Calculated properties

Calculations on SrCaAu2As2 [P-3m1] with hybrid DFT (HSE06) yield a bandgap calculated with spin–orbit coupling (SOC) of 0.00 eV.

Calculations on AgPd2Te6 [C2/m] with r2SCAN+rVV10 yield a bandgap calculated with spin–orbit coupling (SOC) of 0.00 eV.

With DFT (r2SCAN), we obtain for ZrTaMoIr [F-43m] a bandgap calculated with spin–orbit coupling (SOC) of 0.00 eV.

With r2SCAN+rVV10, we obtain for CsMnThS3 [Cmcm] a bandgap calculated with spin–orbit coupling (SOC) of 0.00 eV.